DFT results

We ran r²SCAN+rVV10//rev-vdW-DF2 on the dissociation of adsorbed CO2 into adsorbed CO and O on O-precovered Ir(211) (5.5 O atoms per nm²) (periodic surface cell of 1.09 square nanometres) (remark: the same calculation in rev-vdW-DF2 missed its lab check on clean surfaces' barriers) and found that its activation barrier relative to the adsorbed reactant is 0.73 eV, its Ea,rev (from separately adsorbed products) is 0.79 eV and its TS energy vs. gas-phase reactant is 0.37 eV.

We ran r²SCAN+rVV10//rev-vdW-DF2 on the reaction CH3CH2I* → C2H5* + I* on Mo(110) precovered with 2.9 (CH3)3CN per nm² (1.75 nm² cell) (remark: the same calculation in rev-vdW-DF2 missed its lab check on clean surfaces' barriers) and found that its activation barrier relative to the adsorbed reactant is 0.29 eV and its Ea,rev (from separately adsorbed products) is 2.61 eV.